Task: estimate the transition-state theory with Eckart tunneling on r²SCAN-D4//ωB97X-D3(BJ) result for the gas-phase reaction SiCl3(CH2CH2CH3) + Si(OCH3)(OSiH3)3 → SiCl2(OCH3)(CH2CH2CH3) + SiCl(OSiH3)3 (second reactant: a molecular model of a methoxy group; surface modeled: silica) (remark: not checked against measurements; part of the path wasn't followed, so the barrier may be higher).
Answer: log10 k_HPL at 100 °C (k in cm³/molecule/s) -33.5, log10 k_HPL at 200 °C (k in cm³/molecule/s) -30.3, log10 k_HPL at 300 °C (k in cm³/molecule/s) -28.1 and log10 k_HPL at 400 °C (k in cm³/molecule/s) -26.5

Task: estimate the PBE0-D3(BJ)//ωB97X-D3(BJ) result for gaseous VO2 (name: vanadium dioxide) (remark: not checked against measurements; not a one-electron transition, so may not be a spectrum's first strong band).
Answer: vertical electron affinity 1.91 eV and vertical detachment energy of the anion 2.06 eV

Q: What does HSE06 on r²SCAN+rVV10 geometries give for zinc blende GaN co-doped with 4.17% Zn and 2.08% Nb on the cation sites (zero pressure, one Ga₄₅Zn₂NbN₄₈ SQS) (remark: this method missed its lab check)?
A: The calculated E_gap (counting any defect levels) is 2.45 eV.

Task: estimate the r²SCAN+rVV10 result for tetragonal (P42/nmc) Hf0.5Zr0.5O2 with Y on 6.25% of the cation sites, compensating vacancies on 1.56% of the O sites and uncompensated vacancies on 3.12% of the O sites (stress-free, one quasi-random Hf15Zr15Y2O61 cell) (remark: not checked against measurements).
Answer: smallest of the three pseudocubic lattice parameters 5.079 Å, middle pseudocubic lattice parameter 5.082 Å and largest pseudocubic lattice parameter 5.160 Å

Task: estimate the ωB97M-V//r²SCAN+rVV10 result for the reaction O-H* + Ru(PhEt)(Et-chd) → O-Ru(PhEt)(Et-chd·H)* (Ru(PhEt)(Et-chd) = (1-ethyl-1,4-cyclohexadiene)(ethylbenzene)ruthenium) on a-SiO₂ with a surface OH coverage of 4.1 per nm² (cell footprint 1.45 nm²) (remark: not checked against measurements; one patch of a glass that a learned potential made; the slab has a lower form).
Answer: reaction energy from the separated reactants to the adsorbed products -1.54 eV

Q: What does HSE06 + Boltzmann transport with a constant relaxation time give for CoYSi₂ (Cmcm) (relaxed using the r2SCAN functional, c the shortest axis and b the longest) (remark: the same calculation in r2SCAN missed its lab check on Hall coefficients for a constant mean free path; so anisotropic that a polycrystal's value can lie far from the mean)?
A: The ordinary RH at 295 K (H ∥ a, low-field limit, negative if electron-like) is 1.72 ×10⁻¹⁰ m³/C, the 295 K ordinary Hall coeff. (low field, B along b, − for electrons, + for holes) is 0.725 ×10⁻¹⁰ m³/C, the low-field ordinary Hall coefficient RH at 295 K for B ∥ c is 1.07 ×10⁻¹⁰ m³/C and the ordinary Hall coefficient R0 in the weak-field limit at 295 K, averaged over directions (negative for electron-like carriers) is 1.17 ×10⁻¹⁰ m³/C.

Task: estimate the ωB97M-V//ωB97X-D3(BJ) result for the gas-phase unimolecular decomposition of the RuO₃F cation to RuO₃ + F⁺ (remark: not checked against measurements; unsure, as CCSD(T) disagrees; the double hybrid and the other functionals disagree).
Answer: fragmentation energy at 0 K 9.66 eV

Task: estimate the r²SCAN with semicore states result for an O atom (bonded to 2 In and 1 Ga at 1.86 to 2.16 Å) in amorphous oxide with a metal composition of In:Ga:Zn = 3:1:1 (defect-free, melt-quenched sample 2) (remark: such values missed their lab check; a learned potential made the glass).
Answer: electric quadrupole coupling constant C_Q of the O-17 nucleus 2.09 MHz

Q: What does transition-state theory on r²SCAN+rVV10 give for the reaction Si-H* + MoCl5 → Si-Cl* + MoHCl4 (ligand's swap with surface hydrogen) on Si(100)-(2×1), with one H on each dimer atom (1.18 nm² cell) (remark: not checked against measurements)?
A: The log10 of the gas-surface reaction rate in s⁻¹ per free site at a reactant gas pressure of 1 Torr and 100 °C is -0.1, the log10 of the gas-surface reaction rate in s⁻¹ per free site at a reactant gas pressure of 1 Torr and 200 °C is -0.1, the log10 of the gas-surface reaction rate in s⁻¹ per free site at a reactant gas pressure of 1 Torr and 300 °C is -0.1, the log10 of the gas-surface reaction rate in s⁻¹ per free site at a reactant gas pressure of 1 Torr and 400 °C is 0.0, the log10 of the rate coefficient in s⁻¹ for crossing the barrier out of the adsorbed state at 100 °C is 2.9 and the log10 of the rate coefficient in s⁻¹ for crossing the barrier out of the adsorbed state at 200 °C is 4.8.

Task: estimate the rev-vdW-DF2//PBE0-D3(BJ) result for the gas-phase reaction Ti(CH3)2Cp2 → TiCp2 + C2H6 (remark: not checked against measurements).
Answer: ΔrH(298 K) 56.2 kJ/mol

Q: What does LAK on r²SCAN geometries give for an O atom (bonded to 2 In and 2 Ga; 3.79 Å from the defect) at interstitial H (charge -1; as a hydroxyl; nearest metals Ga at 2.5 Å, Ga at 2.5 Å, In at 2.5 Å, In at 2.6 Å and In at 2.7 Å) in amorphous In-Ga oxide (In:Ga = 3:1) (remark: such values missed their lab check; a learned potential made the glass; metals trap two of the electrons, and in HSE06 such forms are almost never as stable as charge +1)?
A: The electric quadrupole coupling constant C_Q of the O-17 nucleus is -2.87 MHz.

Q: What does LAK give for Sn₄Pd (Ccce) (relaxed using the r2SCAN functional, c the shortest axis and b the longest)?
A: The ballistic conductance per unit area across the (111) plane is 0.372 ×10¹⁵ S/m².

Q: What does transition-state theory on r²SCAN+rVV10 give for the reaction O-H* + Hf(MeCp)2Me(OMe) → O-Hf(MeCp)2Me* + MeOH (Hf(MeCp)2Me(OMe) = methoxo(methyl)bis(methylcyclopentadienyl)hafnium) at a full inhibitor layer of (dimethylamino)trimethylsilane (bound by SiMe3(NMe2) + H* → SiC3H9* + C2H7N; 2.5 per nm²) on a-HfO₂ with a surface OH coverage of 6.7 per nm² (1.19 nm² slab cell, gas phase at 10 Pa) (remark: not checked against measurements; a surface atom is drawn up, over an unknown barrier; an unconfirmed saddle; one patch of a glass that a learned potential made; with estimated vibrations)?
A: The Arrhenius activation energy Ea with the adsorbed state as initial state, T = 250 °C is 2.33 eV, the log10 of the attempt frequency for reaction from the adsorbed state in s⁻¹ at 250 °C is 10.8, the base-10 logarithm of the unimolecular rate constant from the adsorbed state in s⁻¹ at 250 °C is -11.6, the log10(k_−1/s⁻¹) for the reverse step at 250 °C is 10.1 and the decadic logarithm of the reaction probability per incident molecule at 250 °C is -23.5.

Q: What does B3LYP-D4/C-PCM give for TS2 for Si–N bond cleavage in Si(OH)₂F–NHSiH₃ (silicon nitride cluster model) by HF₂⁻ in water (3 further explicit waters, etchant at 1 mol/L, associative path; at this point: 2 H transfers)?
A: The length of the Si–N bond to the leaving group is 1.815 Å and the imaginary frequency (absolute value) is 1028 cm-1.

Q: What does rev-vdW-DF2 give for Al(CH₃)₃ on Al/Ni-terminated NiAl(110) with 7.5 preadsorbed Cl atoms/nm² (0.94 nm² of surface per periodic cell)?
A: The net Bader charge of the adsorbate is 0.04 e, the adsorbate-induced work function change is 0.20 eV and the highest harmonic vibrational frequency of the adsorbate is 3011 cm-1.

Task: estimate the scalar-relativistic r²SCAN result for a neutral Cr atom interacting with a neutral Tc atom in vacuum (projectile: Tc, target: Cr at rest, energy: lab frame, scattering: classical, potential: repulsive part, state: lowest found) (remark: not checked against measurements).
Answer: nuclear stopping cross-section εn at an incident energy of 288 eV 459 eV Å², nuclear stopping cross-section εn at an incident energy of 865 eV 908 eV Å², nuclear stopping cross-section εn at an incident energy of 2883 eV 1760 eV Å² and nuclear stopping cross-section εn at an incident energy of 8649 eV 2740 eV Å²

Q: What does LDA on r²SCAN geometries give for glide on (10-10) with slip vector 1/3[-12-10] in AlN (P6₃mc) (1.82 Å between the planes across the cut, 3% out-of-plane tensile strain, constant-stress enthalpy including the work term of the normal load) (remark: not checked against measurements)?
A: The unstable SFE with out-of-plane relaxation only is 2368 mJ/m².

Task: estimate the PBE0-D3(BJ) result for gaseous Zr(OMe)3(OEt).
Answer: Zr-L bond length (L bound through O) 1.925 Å, q_IAO of the central Zr 1.61 e and central-atom Zr charge from Bader charge analysis 2.65 e

Task: estimate the LAK on r²SCAN geometries result for N-doped 4H-SiC (P6₃mc, 1.0×10²¹ cm⁻³, 2.08% of Si sites substituted) (periodically repeated neutral dopants, h site coordinated by 4 C, r2SCAN lattice constants of the pristine host, site symmetry 3m, no SOC) (remark: not checked against measurements; another form is close in energy, and other methods may prefer it).
Answer: total spin moment per impurity 1 Bohr magnetons, spin magnetic moment at the N site 0.23 Bohr magnetons and moment carried by the atoms neighbouring nitrogen 0.28 Bohr magnetons

Task: estimate the DFT (r2SCAN) result for a Ga atom (neighbours O at 1.84, 1.89 and 1.90 Å; H at 1.56 Å; nearest metal Ga at 3.03 Å; 1.56 Å from the defect) at an O vacancy holding one H (charge +1; as H on metal; the missing O was bonded to 3 Ga; nearest metals Ga at 1.9 Å, Ga at 2.2 Å, Ga at 2.3 Å, Ga at 3.3 Å and Ga at 3.7 Å) in amorphous Ga2O3 (remark: such values missed their lab check; a learned potential made the glass).
Answer: ⁷¹Ga quadrupolar coupling constant C_Q 24.8 MHz and quadrupolar asymmetry 0.79

Q: What does LAK on r²SCAN geometries give for an In atom (neighbours O at 2.05, 2.13, 2.14, 2.20, 2.24 and 2.64 Å; nearest metal Ga at 2.82 Å; 4.5 Å from the defect) at an O vacancy (charge +1; the missing O was bonded to 1 Ga and 2 Zn; nearest metals Ga at 1.5 Å, Zn at 2.0 Å, Zn at 2.0 Å, Ga at 2.9 Å and Ga at 3.0 Å) in amorphous InGaZnO4 (cooled at 3 K/ps) (remark: not checked against measurements; a learned potential made the glass; the isotropic part lacks core polarization; this form is never the stable one in HSE06)?
A: The isotropic hyperfine constant A_iso of ¹¹⁵In is 57.5 MHz, the ¹¹⁵In A-tensor principal value (smallest by absolute value) is 55.5 MHz, the principal hyperfine parameter Aii of ¹¹⁵In (second largest in magnitude) is 55.6 MHz and the ¹¹⁵In A-tensor principal value (largest by absolute value) is 61.3 MHz.

Q: What does ωB97M-V//ωB97X-D3(BJ) give for the gas-phase reaction Al(CH3CH(CH3)O)(CH3)2 + Si(OH)(NH2)3 → Al(CH3CH(CH3)O)(OSi(NH2)3)(CH3) + CH4 (second reactant: a molecular model of a silanol on nitride; surface modeled: silicon nitride) (remark: not checked against measurements)?
A: The enthalpy of the singlet transition state relative to the separated reactants at 298 K is -31.1 kJ/mol.

Task: estimate the PBEsol (partly with r²SCAN force constants) + T-matrix and Boltzmann transport result for a beryllium dopant on a carbon site in 4H-SiC (4H structure, k site of the C sublattice, defect charge -2, 1e20 defects per cm³, phonon-carrier scattering excluded, isotropic average) (remark: the same calculation in r2SCAN missed its lab check on dopants that give free carriers; the defect's scattering is probably a little low; the change in the bonds probably reaches beyond the atoms calculated).
Answer: phonon thermal conductivity at 300 K with mean free paths limited to 20 nm by boundary scattering 24.5 W/(m·K), phonon thermal conductivity at 300 K with mean free paths limited to 100 nm by boundary scattering 55.2 W/(m·K) and phonon thermal conductivity at 300 K with mean free paths limited to 1000 nm by boundary scattering 121 W/(m·K)

Task: estimate the ωB97M(2)//PBE0-D3(BJ) result for the gas-phase reaction Hf(NHEt)(NMe2)3 → Hf(NMe2)3 + NHEt (remark: not checked against measurements).
Answer: bond dissociation energy at 298 K (as an enthalpy) 420.0 kJ/mol

Q: What does ωB97M-V/SMD//B3LYP-D4 with no outer waters give for the [RuF₄(OH)(H₂O)]²⁻ anion in water (geometry: octahedral, multiplicity: 2)?
A: The highest occupied MO energy is -7.724 eV, the lowest unoccupied molecular orbital (LUMO) energy (state may be diffuse) is 0.971 eV, the Gibbs energy of solvation in a continuum solvent is -964.2 kJ/mol and the dipole moment relative to the centre of mass is 8.49 D.

Task: estimate the scalar-relativistic r²SCAN result for a neutral Ru atom interacting with a neutral Hg atom in vacuum (pair potential normalized to the Coulomb repulsion of the bare nuclei, lowest electronic state obtained) (remark: not checked against measurements).
Answer: screening function φ(0.9 Å) 0.00793, screening function φ(1 Å) 0.00547, screening function φ(1.1 Å) 0.00385, screening function φ(1.2 Å) 0.00275, screening function φ(1.3 Å) 0.00196 and screening function φ(1.4 Å) 0.00140

Task: estimate the PBE0-D3(BJ)//ωB97X-D3(BJ) result for the reactant complex of the gas-phase reaction Zr(N(CH3)2)4 + SiH3NHSiH3 → Zr(N(SiH3)2)(N(CH3)2)3 + HN(CH3)2 (singlet; second reactant: a molecular model of an imide bridge; surface modeled: silicon nitride) (remark: not checked against measurements).
Answer: 298 K enthalpy referenced to the isolated reactants -41.1 kJ/mol

Task: estimate the RPBE on r²SCAN geometries result for a single interstitial Ru atom in a-W₃₆Si₁₄N₅₀ (relaxed from the largest voids, site-averaged) (remark: not checked against measurements; a learned potential made the glass; the glass settled further at some sites).
Answer: solution energy with respect to elemental bulk Ru 1.01 eV

Task: estimate the DFT (r2SCAN) result for sulfur-doped InP (F-43m) with a dopant concentration of 6.1×10²⁰ atoms/cm³ (3.12% of the phosphorus replaced) (charge-neutral periodic doping, cell fixed to the undoped r2SCAN+rVV10 lattice, dopant site symmetry -43m) (remark: not checked against measurements).
Answer: average bond length around S 2.627 Å, displacement of the S atom from its ideal lattice site 0.00 Å and mean nearest-neighbour distance at the substitution site in the pristine host 2.549 Å

Q: What does DD-RSH-CAM give for a ruthenium dopant on a gallium site in zinc-blende GaP (F-43m) (remark: a charge may not be stable)?
A: The minimum stable charge q_min is -2 e.

Q: What does a collision-limit estimate on r²SCAN-D4//PBE0-D3(BJ) with Lindemann falloff give for the gas-phase reaction CH2CHCHCCCH2 → CH2CHCCCCH2 + H (remark: not checked against measurements)?
A: The log₁₀ kub (s⁻¹), upper bound at T = 300 °C and p(N₂) = 100 Pa is -14.1.

Q: What does ωB97X-D3(BJ) give for gaseous Zr(OEt)4⁺ (doublet, cation of: tetraethoxozirconium)?
A: The net Hirshfeld charge on the Zr atom is 0.90 e, the least positive Hirshfeld charge on one ethoxo ligand is -0.09 e, the most positive Hirshfeld charge on one ethoxo ligand is 0.39 e, the spin population (Hirshfeld) of the zirconium atom is 0.01, the lowest Hirshfeld spin population on one ethoxo ligand is 0.00 and the highest Hirshfeld spin population on one ethoxo ligand is 0.96.